Crystal	Space group	Theory	Compression modulus [GPa]
Na2Zr3Cl8	R3m	PET-MAD-S 1.6 (machine-learned potential)	33
orthorhombic VMoSi$_{4}$	Cmmm, No. 65	DFT-PBEsol	202